Calculated properties

Q: What does DD-PBE0 on HSE06 geometries give for Nb_Si in β-Si3N4 (P63/m) (charge 0, spin 1/2, about Cs symmetry, nucleus: Nb with 5 N at 1.94 to 2.76 Å, part of the defect and with the most spin) (remark: transition-metal guests' couplings missed their lab check; much of the isotropic part may be the PAW potential's error; the PAW potential put a test molecule's isotropic part far off; the orbital term is left out, and may be large)?
A: The isotropic ⁹³Nb hyperfine coupling a is -178 MHz.

Task: estimate the PBEsol on HSE06 geometries result for Nb_Ge in Ge-I (at the measured lattice, charge -1, spin 1, about Td symmetry, nucleus: Nb with 4 Ge at 2.53 Å, part of the defect and with the most spin) (remark: transition-metal guests' couplings missed their lab check; much of the isotropic part may be the PAW potential's error; the PAW potential put a test molecule's isotropic part far off; the orbital term is left out, and may be large).
Answer: isotropic ⁹³Nb hyperfine coupling a 13.7 MHz